{"formula": "a shorted capacitor of polar (Pca21) Hf0.5Zr0.5O2 (001) between Mo(110) electrodes", "case": "8 cation planes thick, ordered alloy, bcc Mo strained to fit the film, abrupt single-domain model, polarization counted from cubic fluorite, polarized from bottom to top, with one O moved from the film's outermost layer into the electrode at the top interface, one per 79 Å², neutral cell", "xc": "LDA on r2SCAN+rVV10 geometries", "remark": "not checked against measurements; an unfinished lab check has two electrodes in the wrong order", "energy to move that O into the electrode [eV]": 2.18}
{"formula": "short-circuited RuO₂(100)/Pca2_1-Hf₀.₅Zr₀.₅O₂(001)/RuO₂(100) heterostructure with each electrode terminated by its O plane", "case": "8 cation planes thick, ordered alloy, rutile RuO2 strained to fit the film, abrupt single-domain model, polarization counted from cubic fluorite, polarized from bottom to top, with one O moved from the film's outermost layer into the electrode at the top interface, one per 79 Å², neutral cell", "xc": "PBEsol on r2SCAN+rVV10 geometries", "remark": "not checked against measurements; an energy is sensitive to spin; the moved atom left the layer that it was put in; the defect is spread over several sites; an unfinished lab check has two electrodes in the wrong order; the film became distorted at an interface", "energy to move that O into the electrode [eV]": 4.11}